Task: estimate the LDA result for HfTa2C3 (Immm, No. 71).
Answer: unit-cell edge length a 3.152 Å, b 4.463 Å and c 9.463 Å

Q: What does rev-vdW-DF2 give for Se substituting for S (site 3 of 3) in Mo4S3Te5 (Pm) (1 in 6)?
A: The unit-cell edge length a is 5.876 Å, the b is 3.403 Å, the c is 13.76 Å, the ⟨d_NN⟩ (dopant site, 3-fold coordination) is 2.545 Å and the per-atom volume change ΔV/V_0 is 0.761 %.

Task: estimate the PBEsol result for Bi_{S} in KLuS2 (C2/m, No. 12) (under -1.5% of biaxial strain in the (10-10) plane, 1 in 18).
Answer: unit-cell edge length a 6.930 Å, b 3.850 Å, c 7.462 Å, ⟨d_NN⟩ (dopant site, 3-fold coordination) 3.002 Å and per-atom volume change ΔV/V_0 1.462 %

Task: estimate the PBEsol result for Si_{Sb} in pyrargyrite (Ag3SbS3) (1 in 4).
Answer: unit-cell edge length a 10.30 Å, c 9.422 Å, ⟨d_NN⟩ (dopant site, 3-fold coordination) 2.232 Å and per-atom volume change ΔV/V_0 -3.019 %

Task: estimate the PBEsol result for CuIrAl (Pmmm, No. 47).
Answer: unit-cell edge length a 2.781 Å, b 4.107 Å and c 4.218 Å

Task: estimate the r2SCAN result for Ti2CGe MAX phase (P63/mmc).
Answer: unit-cell edge length a 3.088 Å and c 12.91 Å
Experiment gives Ti2CGe (P63/mmc) a = 3.07, c = 12.93 Å (MAX phase).

Task: estimate the r2SCAN result for Ge substituting for Si in β-Si3N4 (P63/m) (1 in 12).
Answer: unit-cell edge length a 7.638 Å, c 2.919 Å, ⟨d_NN⟩ (dopant site, 4-fold coordination) 1.821 Å and per-atom volume change ΔV/V_0 1.452 %

Q: What does PBEsol give for Ta3Si3C5 (Cm, No. 8)?
A: The unit-cell edge length a is 4.538 Å, the b is 10.02 Å, the c is 5.508 Å, the mass per unit volume is 9.878 g cm⁻³, the average nearest-neighbor distance is 1.932 Å and the conventional unit-cell parameter β is 112.7 deg.